Q: What does rVV10 give for B₂NAs (C2/m, no. 12) (-3% biaxial strain in the (001) plane)?
A: The density of states within about 0.2 eV of the Fermi level is 0.112 states/eV per atom, the energy relative to the unstrained cell is 15.55 meV/atom and the mean in-plane stress, positive in tension is -7.667 GPa.

Q: What does RPBE give for CuAu-ordered Ga₀.₅Al₀.₅N (-1% biaxial strain in the (110) plane)?
A: The calculated band gap is 2.7 eV.

Task: estimate the LAK result for ordered InP₀.₄As₀.₄Sb₀.₂ (R3m, no. 160) (remark: doubtful: it includes the strain energy of another functional's geometry).
Answer: formation energy -0.4 eV/atom

Q: What does mBJ give for In₂Ga₃AlN₆ (Pm, no. 6) (remark: doubtful)?
A: The hole mass (harmonic mean over directions) is 0.576 m_e.